## Cs₂PtC₁₈H₁₈Br₆ in P-3m1
r²SCAN+rVV10 results
computed minimum vertical gap between the valence and conduction bands: 0.88 eV

## Y₂BiO₂ in Cmce, temperature: 300, bands: hse06, doping: 20
Boltzmann transport at a constant relaxation time (r²SCAN's bands fitted to HSE06's, with spin-orbit coupling) results
n-type Seebeck coefficient S (CRTA, n = 10²⁰ cm⁻³, T = 300 K): 15 uV/K
electron conductivity effective mass m*c (n = 10²⁰ cm⁻³, T = 300 K): 0.27 m₀
complexity factor (n-type, 10²⁰ carriers/cm³, 300 K): 9.4
p-type Seebeck coefficient S (CRTA, p = 10²⁰ cm⁻³, T = 300 K): 16 uV/K
hole m*_cond at p = 10²⁰ cm⁻³ and 300 K: 0.11 m₀
Fermi surface complexity factor at room temperature for a hole concentration of 10²⁰ cm⁻³: 21.4

## TcBe in Pmma
PBEsol results
formation energy per atom: 0.0 eV/atom

## Be₂B₂O₅ in P2₁
r²SCANh results
average volume per atom: 7 Å³/atom